With ωB97M-V//ωB97X-D3(BJ), we obtain for gaseous Zr(NH2)2(NMe2)2 (name: diamidobis(dimethylamido)zirconium) a N 2p share of the orbital emptied by vertical ionization of 72 %, a H 1s share of the orbital emptied by vertical ionization of 17 %, a Zr 4d share of the orbital emptied by vertical ionization of 7 % and a root-mean-square radius of the orbital emptied by vertical ionization of 1.7 Å.

Calculations on randomly placed interstitial H atoms in RuAl (Pm-3m) (6.1 per 100 lattice sites, atoms at rest, averaged over directions) with PBEsol + Kubo-Greenwood (remark: not checked against measurements) yield a residual resistivity of 4.4 μΩ cm and a residual resistivity per defect concentration of 0.72 μΩ cm per % of sites.

Calculations on the gas-phase ion-pair formation e⁻ + Zr(NH2)2(NMe2) → Zr(NH2)2⁺ + NMe2⁻ + e⁻ with B2GP-PLYP-D3(BJ)//ωB97X-D3(BJ) (remark: not checked against measurements) yield a thermochemical threshold energy at 0 K of 9.60 eV.

With r2SCAN with half a core hole, we obtain for an O atom (neighbours Zn at 1.92 Å (which has 4 O), Zn at 1.97 Å (4 O), Zn at 2.06 Å (5 O), In at 2.14 Å (5 O)) in amorphous In-Ga-Zn oxide (In:Ga:Zn = 3:1:2) (defect-free, quenched sample 3, 1 eV broadening, energy scale calibrated to ZnO's measured peak) (remark: such values missed their lab check; a learned potential made the glass) an onset of the O K-edge absorption (where the cross-section reaches 0.25 Mb) of 532.10 eV, a centroid of the O K-edge absorption (over 528 to 548 eV) of 538.97 eV, a peak energy of the O K-edge absorption (1st of 3 peaks) of 534.8 eV, a peak energy of the O K-edge absorption (2nd of 3 peaks) of 537.5 eV and a peak energy of the O K-edge absorption (3rd of 3 peaks) of 543.5 eV.

Calculations on B2H6 adsorbed on amorphous Si3N4 with 4.3 NH2 and 4.3 NH per nm² (coverage 0.86 per nm², reacted: 1 of its B on 1 N, rearranged, and in the adsorbate 1 B-H bond opened) with r2SCAN+rVV10 (remark: not checked against measurements; one small patch, and a learned potential made the glass; the surface is metastable, as it has a lower form; other products may be lower) yield a reactive adsorption energy from the gas (negative if exothermic) of -0.99 eV.

With PBE0-D3(BJ)//ωB97X-D3(BJ), we obtain for the gas-phase DEA channel Ru(CO)2(PH3) + e⁻ → Ru(CO)(PH3)⁻ + CO (remark: not checked against measurements) a thermochemical threshold energy at 0 K of 1.05 eV.

Calculations on gaseous PH2(OH)⁺ (doublet, cation of: hydroxyphosphine) with ωB97X-D3(BJ) yield a P-H distance (center to ligand) of 1.410 Å, a P-O distance of 1.559 Å, a H-P-H angle of 111 degrees, a smallest H-P-O angle of 105 degrees and a largest H-P-O angle of 112 degrees.

Calculations on an In atom (bonded to 6 O; 3.73 Å from the defect) at an O vacancy holding one H (charge +1; as H on metal; the missing O was bonded to 3 In; nearest metals In at 2.0 Å, In at 2.1 Å, In at 2.2 Å, In at 3.7 Å and In at 3.7 Å) in amorphous In-Ga oxide (In:Ga = 3:1) with r²SCAN (remark: such values missed their lab check, which had only other elements; a learned potential made the glass) yield a quadrupole coupling C_Q of ¹¹⁵In of 177 MHz and a field-gradient asymmetry η of 0.61.

Calculations on the gas-phase dissociative electron attachment e⁻ + InMe2Br → InMeBr + CH3⁻ with CCSD(T)//ωB97X-D3(BJ) (remark: not checked against measurements) yield a thermochemical threshold energy at 0 K of 2.60 eV.

Calculations on a vacuum-separated HfO2 (101) slab containing 8 cation planes and constructed from the non-centrosymmetric orthorhombic structure (space group Pca2_1) (polar axis [001], positive face: F⁻ added, negative face: O → F, 2 each per 36 Å²) with r2SCAN+rVV10 (remark: the same calculation in HSE06 missed its lab check; it may have no barrier to the lower form; only metastable; the k-mesh can miss a band edge) yield an ionisation energy (from the bulk band edge, polarization's positive face) of 7.39 eV and an ionisation energy (from the bulk band edge, polarization's negative face) of 6.92 eV.

With HSE06, we obtain for an unsaturated bond on a C atom bonded to three Si atoms, close to the interface of SiO2 on 4H-SiC(11-20) (d = 0.9 Å into 4H-SiC from interface 2) (remark: one site in one model) a net spin moment (charge state -1) of 0.00 μB, a length of the C atom's shortest bond, to Si (charge state -1) of 1.791 Å and an intrinsic atomic orbital (IAO) charge of the C atom (charge state -1) of -1.22 e.

With r2SCAN-D4//PBE0-D3(BJ), we obtain for the gas-phase reaction HfCl3(O2CH) → HfHCl3 + CO2 (remark: not checked against measurements; the saddle lies below the separated products) an activation enthalpy at 298 K (one step) of 166.0 kJ/mol.

With transition-state theory on optB88-vdW//r2SCAN+rVV10, we obtain for MoOCl4 adsorbed on a full inhibitor layer of acetylacetone (enol) (bound by Hacac + OH* → C5H7O2* + H2O; 3.6 per nm²) on OH-terminated amorphous Al2O3 (7.2 OH nm⁻²) (10 Pa gas pressure, 1.11 nm² cell) (remark: not checked against measurements; one patch of a glass that a learned potential made; the adsorbed precursor is ionized, so this holds only at about one per cell; the slab has a lower form; with estimated vibrations) a log10 of the equilibrium fractional coverage by the intact molecule, ignoring reactions (400 °C) of -5.7.

With optB88-vdW//rev-vdW-DF2, we obtain for the reaction Ru(C6H6)(chd)(g) + SiCl4(g) + H2(g) → RuSi(s) + 2 C6H6(g) + 4 HCl(g) (chd: 1,3-cyclohexadiene) (remark: this method missed its lab check, putting depositions too far uphill) an electronic reaction energy of 0.93 eV, a reaction free energy with each gas at 1 bar (200 °C) of -1.39 eV, a reaction free energy with each gas at 1 bar (300 °C) of -1.83 eV and a reaction free energy with each gas at 1 bar (400 °C) of -2.26 eV.

Calculations on the L12 Al3Sc(111) / 3.5 O atoms per nm² / L12 Al3Sc(111) junction (listed from the bottom up, close-packed rows parallel, the two leads aligned) with PBEsol (remark: the same calculation in r2SCAN missed its lab check; an idealized interface) yield a work of separation (at the weakest cut) of 2.11 J/m².

Calculations on a parallel-aligned InSe homobilayer with AbbA-BccB stacking order (out-of-plane pressure of 0.5 GPa, stacking labeled bottom to top, anions in uppercase) with HSE06 on r2SCAN+rVV10 geometries (remark: not checked against measurements) yield a valence band maximum relative to the vacuum above (at 0.17 of the way from Γ to M) of -6.116 eV, a share of the valence band maximum on layer 1 from the bottom of 51 %, a share of the valence band maximum on layer 2 from the bottom of 49 %, a conduction band minimum relative to the vacuum above (at Γ) of -4.288 eV, a share of the conduction band minimum on layer 1 from the bottom of 48 % and a share of the conduction band minimum on layer 2 from the bottom of 52 %.

With r2SCAN on r2SCAN+rVV10 geometries, we obtain for a surface Ga atom (bonded to 4 O, and to F of the adsorbate; 1.1 Å below the adsorbate-free surface's top heavy atom) beside the adsorbed product of the step O-H* + WF6 → O-WF5* + HF on amorphous InGaZnO4 with a surface OH density of 6.9 nm⁻² (areal coverage of 0.86 per square nanometer) (remark: one small patch, and a learned potential made the glass; the surface is metastable, as it has a lower form; the product may have lower forms) a Bader charge of Ga (ground state) of 1.97 e and a Bader charge of Ga (with the core hole, counting its charge) of 2.38 e.

With r²SCAN, we obtain for an In atom (neighbours O at 2.15, 2.19, 2.21, 2.22, 2.36 and 2.40 Å; nearest metal In at 3.22 Å; 3.24 Å from the defect) at interstitial H (charge 0; as H on metal; nearest metals Zn at 1.7 Å, Zn at 1.9 Å, Zn at 2.5 Å, Zn at 3.1 Å and Zn at 3.1 Å) in In-Zn-O in the amorphous phase (In:Zn at. ratio 1:1) (remark: a learned potential made the glass; the structure isn't a minimum in HSE06; this method's Ga and In couplings were 30 to 70% too small in two measured radicals; the isotropic part lacks core polarization; this form is never the stable one in HSE06) an isotropic ¹¹⁵In hyperfine coupling of -20.4 MHz, a principal ¹¹⁵In hyperfine value (smallest in size) of -19.9 MHz, a principal ¹¹⁵In hyperfine value (middle in size) of -20.2 MHz and a principal ¹¹⁵In hyperfine value (largest in size) of -21.0 MHz.

Calculations on Li adatom on a free-standing 1H-WSe2 monolayer with a nearest-neighbour Se divacancy in the top layer (adsorbed state for incidence from below) with r2SCAN+rVV10 yield a Bader charge of Li of 0.90 e, a Hirshfeld moment of Li of 0.00 μB, a net spin moment of 1 μB and a shortest Li-Se distance of 2.47 Å.

Calculations on B at the Ir(111)/β-Si3N4(0001) coincidence interface (1.60 nm² of interface per solute atom, surface cell ratio 25:3, relative rotation 30°, residual Si3N4 strain 3.2% / 3.2%) with PBEsol (remark: not checked against measurements; an idealized interface, with no sites tried inside the Si3N4) yield a segregation energy from an interstitial site in bulk Ir (negative if bound) (most stable site) of -2.57 eV.

Calculations on a neighbouring pair of S vacancies, one in the top and one in the bottom S sublayer, in free-standing monolayer 1T-HfS2 with dielectric-dependent range-separated hybrid r2SCAN (remark: a further charge may be stable) yield a most stable charge with Fermi level in mid gap of 2 e, a highest stable charge of 2 e and a lowest stable charge of 0.00 e.

With transition-state theory on HSE06-D3(BJ)//r2SCAN+rVV10, we obtain for HfCl4 adsorbed on a full inhibitor layer of bis(dimethylamino)dimethylsilane (bound by SiMe2(NMe2)2 + H* → SiC4H12N* + C2H7N; 2.3 per nm²) on hydroxylated (-111) surface of monoclinic ZrO2, with 4.5 bridging OH groups per nm² (10 Pa gas pressure, 1.33 nm² cell) (remark: not checked against measurements; the reference layer relaxed to a lower form; with estimated vibrations) a log10 of the equilibrium fractional coverage by the intact molecule, ignoring reactions (250 °C) of -8.8.

With a collision-limit estimate on ωB97M(2)//PBE0-D3(BJ), we obtain for the gas-phase reaction [InMe2(OMe)]2 → 2 InMe2(OMe) (remark: not checked against measurements) a log10 of an upper bound on the high-pressure rate constant in s⁻¹ (200 °C) of -3.2, a log10 of an upper bound on the high-pressure rate constant in s⁻¹ (300 °C) of 0.8 and a log10 of an upper bound on the high-pressure rate constant in s⁻¹ (400 °C) of 3.6.

Calculations on a vacancy on the O sublattice of β-gallium oxide (3-fold O site with 2 octahedral Ga neighbors, q = 0, defect density 1e20 cm^-3, cell with b < c < a) with HSE06 (partly with r2SCAN force constants) + T-matrix and Boltzmann transport (remark: the same calculation in r2SCAN missed its lab check; a lower structure may have been missed; this charge state may not be the stable one) yield a lattice thermal conductivity at 300 K (along a) of 10.3 W/(m K), a lattice thermal conductivity at 300 K (along b) of 16.3 W/(m K) and a lattice thermal conductivity at 300 K (perpendicular to a and b) of 14.0 W/(m K).

Calculations on the reaction Rh(C2H4)(acac)* → Rh(acac)* + C2H4* on Rh(211) (acac: acetylacetonate) with RPBE//rev-vdW-DF2 yield an activation barrier from the adsorbed reactant of 0.57 eV.

With r2SCAN + Landauer transport, we obtain for bcc-Mo(110)/TaN/bcc-Mo(110) with a roughly 5 Å melt-quenched TaN layer (most stable of 3 small samples, stacking sequence given bottom to top, close-packed rows aligned) (remark: this method missed its lab check on sharp joins of pure metals; a learned potential made the glass; the film has reacted with the leads) a specific resistance of 2.49 fΩ m², a mean electron reflection probability of 74.3 % and a Landauer conductance per area of 0.2980 ×10¹⁵ S/m².

Calculations on the gas-phase dissociative electron attachment e⁻ + InMe2(O2CH) → InMe2⁻ + O2CH with ωB97M-V//ωB97X-D3(BJ) (remark: not checked against measurements) yield a thermochemical threshold energy at 0 K of 3.51 eV.

With rev-vdW-DF2//r2SCAN+rVV10, we obtain for the etch step (*Ge)2(*SiF)GeF → the surface without it + GeF2(g) (GeF2 leaving, with its neighbour's F) on Si0.5Ge0.5(100)-(2×1) with one F per dimer atom (1.22 nm² surface cell) (remark: not checked against measurements; for the first to leave a perfect terrace; one random arrangement of the alloy) a reaction energy (to the adsorbed products, before desorption) of 2.85 eV.

With optB88-vdW//r2SCAN+rVV10, we obtain for the reaction O-H* + HfCl4 → O-HfCl3* + HCl at a full inhibitor layer of (dimethylamino)trimethylsilane (bound by SiMe3(NMe2) + H* → SiC3H9* + C2H7N; 0.7 per nm²) on model SiOCH: methylated a-SiO2, 2.8 Si-CH3 nm⁻², 1.4 OH nm⁻² (1.45 nm² supercell) (remark: not checked against measurements; one patch of a glass that a learned potential made; the slab may have a lower form) a transition-state energy (relative to the separated reactants) of 0.08 eV, an activation barrier (from the adsorbed state) of 0.70 eV, a shift of the transition-state energy by the inhibitor (inhibited less uninhibited surface, each at its best site) of 0.47 eV, a reaction energy (from the separated reactants to the adsorbed products) of -0.24 eV and a reaction energy (from the separated reactants to the separated products) of 0.15 eV.

Calculations on a short-circuited Pt(110)/Hf0.5Zr0.5O2(001)/Pt(110) capacitor with a polar Pca2_1 film (8-cation-plane slab with ordered cations, fcc Pt epitaxially strained to the slab, atomically abrupt contacts, no domain walls, zero of polarization at cubic fluorite) with r2SCAN+rVV10 (remark: not checked against measurements; the electrode is strained by up to 5.7%; an electrode reconstructed) yield an out-of-plane electric field in the film (negative if it opposes the polarization) of 2.7 MV/cm.

With transition-state theory on HSE06-D3(BJ)//r2SCAN+rVV10, we obtain for the reaction Si-H* + Si2Cl6 → Si-Si(SiCl3)Cl2* + HCl (ligand exchange on a hydrogen-ended surface; SiCl3 = trichlorosilyl) on dimerized Si(100)-(2×1), θ(H) = 1 ML, one H on every dimer atom (1.18 nm² surface cell) (remark: not checked against measurements) a log10 of the rate of crossing the barrier in s⁻¹ (from the gas at 1 Torr, per free site, 100 °C) of -15.4, a log10 of the rate of crossing the barrier in s⁻¹ (from the gas at 1 Torr, per free site, 200 °C) of -12.0, a log10 of the rate of crossing the barrier in s⁻¹ (from the gas at 1 Torr, per free site, 300 °C) of -9.7, a log10 of the rate of crossing the barrier in s⁻¹ (from the gas at 1 Torr, per free site, 400 °C) of -8.1, a log10 of the rate constant of crossing the barrier in s⁻¹ (from the adsorbed state, 100 °C) of -11.4 and a log10 of the rate constant of crossing the barrier in s⁻¹ (from the adsorbed state, 200 °C) of -6.2.

With ωB97M-V//PBE0-D3(BJ), we obtain for the gas-phase reaction RuCp2 → RuCp + Cp (remark: not checked against measurements; unsure, as CCSD(T) disagrees) a bond dissociation enthalpy at 298 K of 579.8 kJ/mol, a Gibbs energy of reaction at 298 K and 1 bar of 508 kJ/mol, a Gibbs energy of reaction at 500 K and 1 bar of 459 kJ/mol and a Gibbs energy of reaction at 700 K and 1 bar of 411 kJ/mol.